compound	space group	case	theory	result
VCo3Ga2	#123	-	LDA	density of states N(E) averaged over approximately E_F ± 0.2 eV 0.728 states/eV per atom
YZn2Al2	#139	-	PBEsol+U+SOC	density of states N(E) averaged over approximately E_F ± 0.2 eV 0.263 states/eV per atom
TaW	#11	-	HSE06	density of states N(E) averaged over approximately E_F ± 0.2 eV 0.658 states/eV per atom; ⟨v_F⟩ 5.856 10⁵ m/s
ordered ScSb0.2P0.8	#71	-	r2SCAN	density of states N(E) averaged over approximately E_F ± 0.2 eV 0.134 states/eV per atom
Y6O	#162	lattice parameters set to Sc6O values	HSE06	density of states N(E) averaged over approximately E_F ± 0.2 eV 0.932 states/eV per atom
Sc3Pd2Ag	P4/mmm	-	HSE06	density of states N(E) averaged over approximately E_F ± 0.2 eV 0.513 states/eV per atom
LuCu2In	Fm-3m	on the lattice of LuAu2In	r²SCAN+SOC	density of states N(E) averaged over approximately E_F ± 0.2 eV 0.372 states/eV per atom; ⟨v_F⟩ 7.391 10⁵ m/s
Hf2RuCu	#225	-1.6% axial strain in the [110] direction	WC	density of states N(E) averaged over approximately E_F ± 0.2 eV 0.744 states/eV per atom; ⟨v_F⟩ 3.706 10⁵ m/s